Simulation summary

According to r²SCAN+rVV10, Cu1 In1 Se2 (Pbam) has an E$_{form}$ of -0.5 eV atom⁻¹. Measurements on Cu1 In1 Se2 (I-42d) find a formation enthalpy of -200 kJ/mol. According to DFT-r2SCAN, Pb4Mg2Nb3SbO20 (Pc) has an E$_{form}$ of -2.0 eV atom⁻¹. At the DFT-r2SCAN level, In4HfRu(BO3)6 (P-1) shows an E$_{form}$ of -2.3 eV atom⁻¹. At the DFT-r2SCAN level, Ca2 Sn1 Sr1 Te4 (Fmm2) shows an E$_{form}$ of -1.5 eV atom⁻¹. At the PBE0 level, Ba7Ca8Cu(O2)16 (P1) shows an E$_{form}$ of -1.8 eV atom⁻¹. According to DFT-PBEsol, MgGaAsSe (Pmn21) has an E$_{form}$ of -0.7 eV atom⁻¹. At the r²SCAN+U level, As1 Cs8 Mo3 O16 (P$\bar{1}$) shows an E$_{form}$ of -2.1 eV atom⁻¹. According to DFT-r2SCAN, Ni5 Pt3 (P4/mmm) has an E$_{form}$ of -0.1 eV atom⁻¹.